First-principles data

MS-PBEl predicts that Sn<sub>3</sub>S<sub>4</sub>Se<sub>2</sub> in R3, rhombohedral has a m<sub>e</sub>* of 0.44 m₀.
HSEsol gives a (010) slab of Ag<sub>2</sub>ClBr in Fmm2, orthorhombic (11.8 Å slab) a calculated E<sub>gap</sub> of 3.03 eV.
rev-vdW-DF2 gives an isolated sheet of BiSF in P3m1, trigonal (1-layer-thick film) (remark: doubtful) an EA of 5.20 eV.
PBEsol+DMFT gives nickel on the magnesium site in dimagnesium tricarbide in Pnnm, orthorhombic (25% Ni-doped) a largest local d moment surviving at long times in the paramagnet of 0.347 μB and a largest instantaneous d-shell moment m<sub>inst</sub> of 1.052 μB.